1. ZrTa3Al2 (Fmm2): PBEsol ΔH<sub>f</sub> -0.17 eV atom⁻¹
2. Mg<sub>2</sub>PdH<sub>4</sub> (I4/mmm): r2SCAN ΔH<sub>f</sub> -0.24 eV atom⁻¹
3. Na<sub>2</sub>In<sub>2</sub>S<sub>3</sub>Te (C2): PBEsol ΔH<sub>f</sub> -0.78 eV atom⁻¹
4. Hf<sub>4</sub>CN (Cmmm): rev-vdW-DF2 (remark: doubtful: it includes the strain energy of another functional's geometry) ΔH<sub>f</sub> -1.04 eV atom⁻¹
5. W<sub>3</sub>NbSi<sub>2</sub>C<sub>6</sub> (P3m1): MACE-MPA-0 (machine-learned potential) ΔH<sub>f</sub> 0.21 eV atom⁻¹
6. Au<sub>2</sub>In<sub>3</sub>Ag (P-4m2): r2SCAN+SOC ΔH<sub>f</sub> -0.23 eV atom⁻¹
7. Mg<sub>2</sub>Cd<sub>2</sub>BeTe<sub>5</sub> (R3m): PET-OMAD-S (machine-learned potential) ΔH<sub>f</sub> -0.50 eV atom⁻¹
8. Ag<sub>2</sub>Ga<sub>2</sub>TeSe<sub>3</sub> (C2): r2SCAN ΔH<sub>f</sub> -0.48 eV atom⁻¹
9. Ti<sub>7</sub>Au (P4/mmm): LDA (remark: doubtful: it includes the strain energy of another functional's geometry) ΔH<sub>f</sub> -0.07 eV atom⁻¹
10. Ni1 Si3 Ta1 Zr1 (Amm2): HSE06 ΔH<sub>f</sub> -0.50 eV atom⁻¹
11. ScAl<sub>3</sub>GeO<sub>8</sub> (Cm): LDA (remark: doubtful: it includes the strain energy of another functional's geometry) ΔH<sub>f</sub> -3.14 eV atom⁻¹
12. BaPbSnO<sub>4</sub> (Cmcm): PBEsol ΔH<sub>f</sub> -1.88 eV atom⁻¹
13. Cd<sub>2</sub>SnS<sub>2</sub>Te (P3m1): r2SCAN+SOC ΔH<sub>f</sub> -0.50 eV atom⁻¹
14. RuPtGaAl (F-43m): HSE06 ΔH<sub>f</sub> -0.87 eV atom⁻¹
15. LiFeCl<sub>4</sub> (Cmmm): HSE06 ΔH<sub>f</sub> -1.35 eV atom⁻¹
16. Y<sub>2</sub>Co<sub>2</sub>Ga (Immm): RPA@r2SCAN ΔH<sub>f</sub> -0.40 eV atom⁻¹
17. Ti<sub>3</sub>STe<sub>5</sub> (P3m1): HSE06 (remark: doubtful: it includes the strain energy of another functional's geometry) ΔH<sub>f</sub> -0.92 eV atom⁻¹
18. MgCdSe<sub>2</sub> (Pmmn): PET-OMat-S (machine-learned potential) ΔH<sub>f</sub> -0.84 eV atom⁻¹
19. YHfRuAg (P4mm): r2SCAN+SOC ΔH<sub>f</sub> -0.41 eV atom⁻¹
20. AgCu2Cl4 (I-4): MS2 (remark: doubtful: it includes the strain energy of another functional's geometry) ΔH<sub>f</sub> -0.42 eV atom⁻¹
21. CrNiSe<sub>2</sub> (P-31m): BLYP (remark: not the ground state; doubtful: it includes the strain energy of another functional's geometry) ΔH<sub>f</sub> -0.16 eV atom⁻¹
22. BAl3P3As (Pm): HSE06 ΔH<sub>f</sub> -0.43 eV atom⁻¹
23. D022 TaNi<sub>3</sub>: HSE06 ΔH<sub>f</sub> -0.31 eV atom⁻¹
24. BaNiSnSb (Cmcm): HSE06 ΔH<sub>f</sub> -0.64 eV atom⁻¹
25. Ga<sub>5</sub>Al<sub>3</sub>Sb<sub>8</sub> (Amm2): PET-OMAD-S (machine-learned potential) ΔH<sub>f</sub> -0.12 eV atom⁻¹
26. Rb<sub>2</sub>CaZnF<sub>6</sub> (Fm-3m): r2SCAN ΔH<sub>f</sub> -3.28 eV atom⁻¹
27. SrMgPt<sub>2</sub>Al (I-4m2): LDA ΔH<sub>f</sub> -0.89 eV atom⁻¹
28. Y<sub>6</sub>Pt<sub>3</sub>Al<sub>2</sub>Ga (C2): r2SCAN ΔH<sub>f</sub> -0.96 eV atom⁻¹
29. Sn<sub>2</sub>Cd<sub>3</sub>SSe<sub>4</sub> (R3m): PBEsol ΔH<sub>f</sub> -0.48 eV atom⁻¹
30. ZrHgS<sub>2</sub> (R-3m): PET-OMAD-S (machine-learned potential) ΔH<sub>f</sub> -1.16 eV atom⁻¹
31. chalcopyrite CuTlSe<sub>2</sub>: PBEsol ΔH<sub>f</sub> -0.20 eV atom⁻¹; vs observed: formation enthalpy = -97.2 kJ/mol, or -0.252 eV/atom (298 K, EMF)
32. MoVS<sub>2</sub>Se<sub>2</sub> (P3m1): rVV10 ΔH<sub>f</sub> -0.80 eV atom⁻¹